Simulation summary

1. complex of one oxygen vacancy and 2 fluorine atoms near the a-HfO2/a-In3GaZn2O8 interface, 0.5 angstroms inside the In3GaZn2O8 (amorphous) from interface 1: HSE06 (remark: one site in one model; a lower structure may be missing; not checked against measurements) ΔE_pass relative to F2 molecules, E_F at mid-gap of a-In3GaZn2O8 (negative = exothermic) -6.72 eV, passivation reaction energy (negative if exothermic) from 2 HF, releasing H2, Fermi level at mid-gap of amorphous In3GaZn2O8 -0.91 eV
2. perovskite polymorph of KNbO3, P4mm phase, (001) film, biaxial strain of -1%, a ≤ b in pseudocubic notation: LDA (remark: not checked against measurements; functionals give different space groups; the cell is polar, so this may be a frozen ferroelectric's response) P_ion (formal charges) 20.9 μC cm⁻²
3. low-density amorphous InGaZnO4 (5.24 g/cm³), O atom (bonded to 2 In, 1 Ga and 1 Zn at 1.89 to 2.50 Å), pristine, quenched model 8: r2SCAN (remark: such values missed their lab check; a learned potential made the glass) ¹⁷O QCC (C_Q) 2.67 MHz, quadrupole asymmetry parameter η 0.85
4. the gas-phase dissociative electron attachment e⁻ + SiH2(NHMe2) → SiH2⁻ + HNMe2: PBE0-D3(BJ)//ωB97X-D3(BJ) (remark: not checked against measurements) thermochemical threshold E_th(0 K) 0.27 eV
5. Al(Me-amd) adsorbed on Co(0001), Me-amd: N,N'-dimethylacetamidinate: rev-vdW-DF2 net charge of the adsorbed species by Bader analysis 1.00 e, work function shift on adsorption at 1 adsorbate per 0.85 nm² -1.83 eV, maximum harmonic vibrational wavenumber of the adsorbate 3052 1/cm
6. adsorbate-free MgO(100), reaction Mg* + 2 HCl(g) + 2 PMe3(g) → Mg vacancy holding 2 H + MgCl2(PMe3)2(g) at a top Mg atom (originally bonded to 5 O), cell area 1.41 nm²: rev-vdW-DF2//r²SCAN+rVV10 (remark: not checked against measurements) overall reaction energy per removed atom -0.89 eV
7. ZrO2:B (Pca2₁, 12.5% cation-site substitution, 3.12% of O sites vacant for charge balance), σ = 0, Zr28B4O62 SQS (one configuration), homogeneous P reversal through P4_2/nmc: r²SCAN+rVV10 (remark: the polar phase is strongly distorted; the tetragonal structure is distorted) mean anion shift relative to the cation sublattice 0.440 Å, average effective charge carried by an anion during switching -1.96 e
8. scandium–lanthanum neutral-atom pair in isolation, classical trajectories on the repulsive branch of the lowest potential curve found, at the stated c.m. energy: scalar-relativistic r²SCAN (remark: not checked against measurements) momentum transfer cross-section σ_mt at a collision energy of 100 eV 4.64 Å², momentum transfer cross-section σ_mt at a collision energy of 300 eV 2.84 Å², momentum transfer cross-section σ_mt at a collision energy of 1000 eV 1.46 Å², momentum transfer cross-section σ_mt at a collision energy of 3000 eV 0.753 Å²
9. tetragonal HfSiO4 (I4_1/amd), point defect H_i, in the lowest-lying minimum on its diffusion path: PBEsol (remark: not checked against measurements) minimum principal component of the elastic dipole tensor, charge state -1, Fermi level at the valence band maximum (positive for expansion) -2.2 eV, intermediate principal value of the elastic dipole tensor (positive = expansive) for charge state -1, Fermi level at the VBM 4.0 eV, P_max(q = -1, E_F = E_VBM), largest eigenvalue of the elastic dipole tensor (positive = expansion) 13.0 eV
10. O segregant at the N-terminated Mo(110)/WC-type TaN(0001) coincidence interface, areal solute density 1/1.05 nm⁻², commensurate 15:14 surface cells, θ = 0.4°, ε(TaN) = 1.4%, -0.7%: r2SCAN (remark: not checked against measurements; an idealized interface, with no sites tried inside the TaN; the fracture surfaces are metastable; the host has moments that may be an artifact) fracture-surface segregation energy of an interstitial solute relative to bulk Mo, solute on the TaN side (negative if bound) -3.39 eV
11. vacuum-separated Hf0.5Zr0.5O2 (112) slab containing 8 cation planes and constructed from the tetragonal structure (space group P42/nmc), indexed using lattice parameters 3.6, 3.6 and 5.2 Å, alternating planes of hafnium and zirconium, uptake of 4 H2O per 37 Å² cell on each face: r²SCAN+rVV10 (remark: not checked against measurements; it may have no barrier to the lower form; only metastable) effective coordination number (ECN) in cation layer 1 from the surface, top and bottom averaged 7.1, effective coordination number (ECN) in cation layer 2 from the surface, top and bottom averaged 5.8, effective coordination number (ECN) in cation layer 3 from the surface, top and bottom averaged 6.5, effective coordination number (ECN) in cation layer 4 from the surface, top and bottom averaged 6.5
12. diamond (C), point defect Ni_C, charge state +1, 1 unpaired electron, free-carrier scattering neglected: HSE06 (partly with r²SCAN force constants) + T-matrix and Boltzmann transport (remark: the same calculation in r2SCAN missed its lab check on dopants that give free carriers; leaves out scattering by the defect's spin or reorientation; rough, as its spin state depends on the k-points; rough, as a distortion around the defect is nearly unstable) defect concentration for a 10% reduction in lattice thermal conductivity at room temperature 5.6e+17 cm⁻³, defect concentration for a 50% reduction in lattice thermal conductivity at room temperature 9.5e+18 cm⁻³
13. a-HfO2 with a surface OH coverage of 6.7 per nm², reaction [C2F3O2]* + HfCl4 → Cl* + [C2F3O2]HfCl3* at a full inhibitor layer of CF3COOH (bound by CF3COOH + OH* → C2O2F3* + H2O; 4.2 per nm²), less one molecule per cell,, supercell area of 1.19 nm²: r²SCAN+rVV10 (remark: not checked against measurements; one patch of a glass that a learned potential made) energy change of reaction from isolated reactants to adsorbed products -0.50 eV
14. aqueous cleavage of the Si-O bond of Si(OH)2-O in the ring Si(OH)2O(SiH2O)2 (a cluster model of strained SiO2) by acid hydrolysis with H3O⁺, 3 extra explicit H2O, [etchant] = 1 M, associative pathway: LC-ωPBE-D3(BJ)/SMD//B3LYP-D4 (remark: this method missed its lab check; probably too high, as the hydronium must stay beside the bond) largest free energy barrier at 25 °C measured from the reactants or any preceding minimum 95.7 kJ mol⁻¹, lg(k/s⁻¹) per bond from Eyring theory at 25 °C and c(etchant) = 1 mol/L -4.0
15. the aqueous cleavage of the Si-C bond of Si(OH)3-CH2SiH3 (a cluster model of SiC or SiCO) by OH⁻, 1 further explicit water, etchant at 1 mol/L, associative path: B3LYP-D4/C-PCM (remark: this method missed its lab check; with so few waters the separated reactants lie too high, so the etchant seems too reactive) ΔG(lower → upper point) at T = 25 °C using the barrier-determining pair from ωB97M-V 116.9 kJ mol⁻¹
16. (10-10) 180° domain wall in wurtzite Al0.917In0.083N, zigzag IDB*, single disorder realization, 216 sites: LDA on r²SCAN+rVV10 geometries (remark: not checked against measurements) areal energy density of the domain wall 254 mJ/m², average barrier to domain-wall displacement by one step with the wall constrained to stay planar 564 mJ/m²